Simulation summary

PBEsol on HSE06 geometries predicts that Mo at the Ti position in rutile (TiO$_2$) (charge +1, spin 1/2, about Cs symmetry) (remark: its structure isn't quite that of the measured centre) has a net spin on all the Mo atoms of 0.61 electrons, a net spin on all the O atoms of 0.14 electrons and a net spin on all the Ti atoms of 0.24 electrons.